{"compound": "Y2HfCu4Ge4", "space_group": "Immm", "method": "r2SCAN", "reflectance at a wavelength of 450 nm [%]": 48, "reflectance at a wavelength of 550 nm [%]": 48, "reflectance at a wavelength of 633 nm [%]": 47, "reflectance at a wavelength of 650 nm [%]": 47}
{"compound": "YBC", "space_group": "C2/m", "method": "r2SCAN", "reflectance at a wavelength of 450 nm [%]": 27, "reflectance at a wavelength of 550 nm [%]": 31, "reflectance at a wavelength of 633 nm [%]": 42, "reflectance at a wavelength of 650 nm [%]": 43}
{"compound": "TaNiRuZn", "space_group": "I-4m2", "method": "r2SCAN", "reflectance at a wavelength of 450 nm [%]": 55, "reflectance at a wavelength of 550 nm [%]": 57, "reflectance at a wavelength of 633 nm [%]": 53, "reflectance at a wavelength of 650 nm [%]": 53}
{"compound": "Zr2SnN", "space_group": "P6_3/mmc", "method": "r2SCAN", "reflectance at a wavelength of 450 nm [%]": 57, "reflectance at a wavelength of 550 nm [%]": 53, "reflectance at a wavelength of 633 nm [%]": 50, "reflectance at a wavelength of 650 nm [%]": 50}
{"compound": "Sc2Ni3Zn2", "space_group": "R-3m", "method": "r2SCAN", "reflectance at a wavelength of 450 nm [%]": 44, "reflectance at a wavelength of 550 nm [%]": 51, "reflectance at a wavelength of 633 nm [%]": 51, "reflectance at a wavelength of 650 nm [%]": 49}
{"compound": "Au6Zn2In", "space_group": "C2/m", "method": "r2SCAN", "reflectance at a wavelength of 450 nm [%]": 67, "reflectance at a wavelength of 550 nm [%]": 69, "reflectance at a wavelength of 633 nm [%]": 73, "reflectance at a wavelength of 650 nm [%]": 74}
{"compound": "Au3Al2", "space_group": "Pnma", "method": "r2SCAN", "reflectance at a wavelength of 450 nm [%]": 67, "reflectance at a wavelength of 550 nm [%]": 68, "reflectance at a wavelength of 633 nm [%]": 69, "reflectance at a wavelength of 650 nm [%]": 69}
{"compound": "tantalum diantimonide", "space_group": "C2/m", "method": "r2SCAN", "reflectance at a wavelength of 450 nm [%]": 50, "reflectance at a wavelength of 550 nm [%]": 49, "reflectance at a wavelength of 633 nm [%]": 48, "reflectance at a wavelength of 650 nm [%]": 48}
{"compound": "PdCu6Sn", "space_group": "P-6m2", "method": "r2SCAN", "reflectance at a wavelength of 450 nm [%]": 61, "reflectance at a wavelength of 550 nm [%]": 71, "reflectance at a wavelength of 633 nm [%]": 74, "reflectance at a wavelength of 650 nm [%]": 74}
{"compound": "TiTaZn", "space_group": "Cmme", "method": "r2SCAN", "reflectance at a wavelength of 450 nm [%]": 51, "reflectance at a wavelength of 550 nm [%]": 52, "reflectance at a wavelength of 633 nm [%]": 53, "reflectance at a wavelength of 650 nm [%]": 54}
{"compound": "Sc2Au", "space_group": "P-62m", "method": "r2SCAN", "reflectance at a wavelength of 450 nm [%]": 44, "reflectance at a wavelength of 550 nm [%]": 39, "reflectance at a wavelength of 633 nm [%]": 50, "reflectance at a wavelength of 650 nm [%]": 53}
{"compound": "BaPdZn", "space_group": "P6_3/mmc", "method": "r2SCAN", "reflectance at a wavelength of 450 nm [%]": 45, "reflectance at a wavelength of 550 nm [%]": 54, "reflectance at a wavelength of 633 nm [%]": 55, "reflectance at a wavelength of 650 nm [%]": 55}
{"compound": "SbTeSe", "space_group": "C2/m", "method": "r²SCAN+rVV10", "reflectance at a wavelength of 450 nm [%]": 58, "reflectance at a wavelength of 550 nm [%]": 54, "reflectance at a wavelength of 633 nm [%]": 49, "reflectance at a wavelength of 650 nm [%]": 47}
{"compound": "MgZr8", "space_group": "I4/mmm", "method": "r2SCAN", "reflectance at a wavelength of 450 nm [%]": 56, "reflectance at a wavelength of 550 nm [%]": 56, "reflectance at a wavelength of 633 nm [%]": 59, "reflectance at a wavelength of 650 nm [%]": 60}
{"compound": "Sr5Ag4Zn", "space_group": "P4/mmm", "method": "r2SCAN", "reflectance at a wavelength of 450 nm [%]": 51, "reflectance at a wavelength of 550 nm [%]": 42, "reflectance at a wavelength of 633 nm [%]": 41, "reflectance at a wavelength of 650 nm [%]": 41}
{"compound": "HfPo", "space_group": "P6_3/mmc", "method": "r2SCAN", "reflectance at a wavelength of 450 nm [%]": 49, "reflectance at a wavelength of 550 nm [%]": 54, "reflectance at a wavelength of 633 nm [%]": 54, "reflectance at a wavelength of 650 nm [%]": 54}